Simulation summary

When the monoclinic polymorph of ZrO2 (space group P21/c) (epitaxial constraint: polar phase (001), biaxial strain 0%, orientation chosen by lowest energy for this phase) is calculated with r²SCAN+rVV10, the density is 5.889 g/cm³ and the effective polar phonon frequency is 350 cm-1.
When random substitution of silicon by germanium in CoSi [No. 198] (concentration 6% on the silicon sublattice, 3.1 per 100 sites overall) is calculated with PBEsol, the density is 7.01 g/cm³ and the volume change from the perfect crystal with as many sites (uncertain by 0.5 points or more) is 0.8 %.
We ran r²SCAN+rVV10 on wurtzite AlN alloyed with Er at 4.17% of the cation sites (σ = 0, single SQS configuration, Al46Er2N48) and found that its density is 3.662 g/cm³, its effective polar phonon frequency (perpendicular to c) is 661 cm-1 and its effective polar phonon frequency (along c) is 601 cm-1.
We ran r²SCAN+rVV10 on 6.25 cat.% Si-doped tetragonal ZrO2 (P42/nmc) with 1.56% uncompensated O vacancies per O site (σ = 0, single SQS configuration, Zr30Si2O63) and found that its density is 5.938 g/cm³ and its effective polar phonon frequency is 232 cm-1.
We ran r²SCAN+rVV10 on polar orthorhombic (Pca21) Hf0.5Zr0.5O2 with Ti on 6.25% of the cation sites ((111) film, +2% epitaxial strain, one Hf15Zr15Ti2O64 SQS supercell) and found that its density is 7.876 g/cm³ and its effective polar phonon frequency is 277 cm-1.
We ran r²SCAN+rVV10 on wz-AlN:Ca,Ge with 25% Ca and 25% Ge as percentages of all cation sites (σ = 0, single SQS configuration, Al24Ca12Ge12N48) and found that its density is 3.829 g/cm³, its effective polar phonon frequency (perpendicular to c) is 516 cm-1 and its effective polar phonon frequency (along c) is 487 cm-1.
We ran rev-vdW-DF2 on solid Zr(NO3)4 (molecular crystal, space group P21/c, 4 formula units per primitive cell, hypothetical packing copied from the Ti analogue) and found that its density is 2.463 g/cm³, its lattice constant along the unique axis is 13.598 Å and its lowest optical phonon wavenumber at Γ is 21 cm-1.
When polar o-HfO2 with 6.25% of the cations replaced by La and 1.56% of the O sites left vacant as compensation (σ = 0, single SQS configuration, Hf30La2O63) is calculated with r²SCAN+rVV10, the density is 10.201 g/cm³ and the effective polar phonon frequency is 297 cm-1.